{"formula": "C4H20Cl4CoN2O4", "sg": "P-1", "xc": "r2SCAN+U+rVV10", "on-site magnetic moment m_Co [μ_B]": 2.62}
{"formula": "Ca2BN", "sg": "C2/m, #12", "xc": "r2SCAN+rVV10", "remark": "metallic, and in good metals electrons carry most of the heat", "bulk modulus divided by modulus of rigidity": 1.68, "longitudinal sound velocity vL [km/s]": 6.01, "transverse speed of sound [km/s]": 3.47, "vm [km/s]": 3.85, "TD [K]": 425, "κph,min [W/mK]": 0.99}
{"formula": "AgCuSe4", "sg": "P2/c", "xc": "DFT (r2SCAN)", "CIELAB lightness L*": 67, "colour parameter a*": -2, "CIELAB yellow-blue coordinate b*": -3, "CIELAB chroma C*": 4}
{"formula": "MoPt3Zn2", "sg": "P4/mmm", "xc": "DFT (r2SCAN)", "plasma frequency [eV]": 6.04, "root-mean-square Fermi velocity [×10⁵ m/s]": 6.70, "λ × ρ0 [×10⁻¹⁶ Ω m²]": 10.1, "plasma frequency along the direction where it is lowest [eV]": 5.78, "maximum Drude plasma frequency [eV]": 6.17, "ρλ along the most favorable axis [×10⁻¹⁶ Ω m²]": 9.73}